Computed values

| formula | symmetry | case | method | remark | result |
|---|---|---|---|---|---|
| cristobalite-type aluminum orthophosphate | I4̄, No. 82 | +0.75% uniaxial strain parallel to [100] | DFT (LDA) | - | ΔE vs. the undeformed cell 0.103 meV atom⁻¹; uniaxial stress (+ tensile, − compressive) 0.256 GPa |
| Mg3ZnS2Se2 | R3m | - | DFT (LDA) | - | atomic volume 23.1 Å³/atom |
| theta-MnN | I4/mmm | +2.4% biaxial strain in the (001) plane | optPBE-vdW | - | net magnetic moment μ 0.00 μ_B/atom |
| ZnAgLiSiSe₄ | I4̄, No. 82 | - | DFT-PBEsol | - | atomic volume 22.7 Å³/atom |
| Y₃Sb₂Te | P3̄m1, No. 164 | - | DFT (r2SCAN) | - | phonon-limited basal-plane resistivity at room temperature 20.65 μΩ-cm; phonon-induced electrical resistivity in the c direction at room temperature 26.74 μΩ-cm; total EPC strength λ 0.215; electron mean free path at room temperature 12.32 nm |
| Ag2ZnSiSeS3 | P1 | - | DFT (LDA) | - | CBM effective mass 0.16 m0 |
| Ir₃VTi₄ | I4/mmm, No. 139 | - | DFT (r2SCAN) | - | average DOS within approximately ±0.2 eV of the Fermi level 0.429 states/eV per atom |
| Pb3Zn2S4Te | R3m | - | DFT (r2SCAN) | - | formation energy from the elements -0.56 eV atom⁻¹ |
| Ta₃NaAg₂O₉ | P3̄m1, No. 164 | - | DFT-PBEsol | - | atomic volume 12.3 Å³/atom |
| Mg2Sc2Zr | I4/mmm | - | SevenNet-l3i5 (machine-learned potential) | doubtful: it relaxed to a cell whose proportions differ from the given one's by over 8% | lowest ω_opt(Γ) (< 0 if imaginary) 84.29 cm⁻¹ |
| HfTi2Te6 | P-31m | -1% biaxial strain in the (0001) plane | DFT (LDA) | - | average DOS within approximately ±0.2 eV of the Fermi level 0.475 states/eV per atom |
| ordered CdSn₀.₅Si₀.₅N₂ | I4̄, No. 82 | constrained to the Zn₂SnSiN₄ lattice | DFT-PBEsol | - | average distance from each atom to its closest neighbor 1.838 Å; ⟨dNN⟩ (Cd site, 4-fold coordination) 2.123 Å |
| ordered Mg₀.₅Zn₀.₅Te | Pmc2₁, No. 26 | biaxially strained by +2.4% in the (100) plane | DFT-PBEsol | - | static dielectric constant κ 9.9 |
| BiGaO₄ | Cmmm, No. 65 | - | DFT (LDA) | - | atomic volume 11.5 Å³/atom |
| Al₃ZnZr₂ | P6₃/mmc, No. 194 | - | DFT (r2SCAN) | - | average DOS within approximately ±0.4 eV of the Fermi level 0.515 states/eV per atom |
| ScAlN2 | P-4m2 | at 4 GPa | MS0 | - | atomic volume 12.2 Å³/atom |
| ordered GaAs₀.₈Sb₀.₂ | R3m, No. 160 | external pressure of 1.5 GPa | hybrid DFT (HSE06) | - | calculated direct gap Eg,dir 0.528 eV |
| InTlNa₂Br₄ | P2/m, No. 10 | +3% uniaxial strain parallel to [100] | DFT (LDA) | - | atomic volume 28.7 Å³/atom |
| Tl₃Pd₂ | P3̄m1, No. 164 | - | DFT-PBEsol | - | average DOS within approximately ±0.2 eV of the Fermi level 0.291 states/eV per atom; Hill shear modulus 25.03 GPa; Hill Young's modulus EH 68.21 GPa; elastic tensor component C11 107.0 GPa; elastic tensor component C12 70.21 GPa; elastic tensor component C13 60.68 GPa |
| CuKCs₄O₂Te | P4/mmm, No. 123 | - | DFT (r2SCAN) | - | formation energy from the elements -1.18 eV atom⁻¹ |
| AuInTe4 | C2/m | +3% biaxial strain in the (001) plane | hybrid DFT (HSE06) | doubtful: the cell's symmetry or starting geometry may have kept it from a lower structure | average DOS within approximately ±0.2 eV of the Fermi level 0.474 states/eV per atom; ΔE vs. the undeformed cell 81.99 meV atom⁻¹; average in-plane stress (σxx + σyy)/2 (tensile > 0) 2.193 GPa |
| HgBaSbH | P4/nmm, No. 129 | - | mBEEF | - | average DOS within approximately ±0.2 eV of the Fermi level 0.208 states/eV per atom |
| AlBaF₆ | Fm3̄m, No. 225 | - | SevenNet-l3i5 (machine-learned potential) | - | bulk modulus 52 GPa |
| ZnNiPdLa | R3m, No. 160 | - | hybrid DFT (HSE06) | - | calculated bandgap 0.00 eV |